Calculated properties

Within LAK with a full core hole on r2SCAN geometries, an O atom (neighbours Zn at 1.88 Å (which has 3 O), Zn at 1.98 Å (4 O), Zn at 2.05 Å (4 O), Zn at 2.12 Å (4 O); 2.34 Å from the defect) at an O vacancy (charge +2; the missing O was bonded to 2 In and 2 Zn; nearest metals Zn at 2.2 Å, In at 2.3 Å, In at 2.4 Å, Zn at 2.5 Å and Zn at 3.4 Å) in glassy InGaZnO4 (broadening of 1 eV, energy axis shifted so the ZnO peak matches experiment) (remark: such values missed their lab check; a learned potential made the glass) is found to have an onset of the O K-edge absorption (where the cross-section reaches 0.25 Mb) of 531.63 eV, a centroid of the O K-edge absorption (over 528 to 548 eV) of 538.22 eV, a peak energy of the O K-edge absorption (1st of 3 peaks) of 534.0 eV, a peak energy of the O K-edge absorption (2nd of 3 peaks) of 536.7 eV and a peak energy of the O K-edge absorption (3rd of 3 peaks) of 542.5 eV.